Compound  Method  Remark  Result
Ge0.6Al0.4O1.31N0.33 gate dielectric on 4H-SiC  r²SCAN with hybrid band edges  a learned potential made the glass  VBM of 4H-SiC relative to Ge0.6Al0.4O1.31N0.33 2.099 eV
film of Hf2Ga on SiGe(001)  r²SCAN with HSE06 band edges  this method failed its lab check  Schottky barrier to the conduction band 0.54 eV; Schottky barrier to the valence band 0.49 eV
antifluorite K2S(110) on top of orthorhombic MgSiN2(010)  r²SCAN+rVV10 with HSE06 band edges  -  VBM of K2S relative to MgSiN2 1.03 eV; CBM of K2S relative to MgSiN2 -1.20 eV
Si/Si0.65625Ge0.34375, pseudomorphic on Si0.65625Ge0.34375(001)  HSE06+SOC  -  CBM of Si0.65625Ge0.34375 relative to Si 0.292 eV; VBM of Si relative to Si0.65625Ge0.34375 -0.186 eV; calculated band gap of Si 0.896 eV; calculated band gap of Si0.65625Ge0.34375 1.002 eV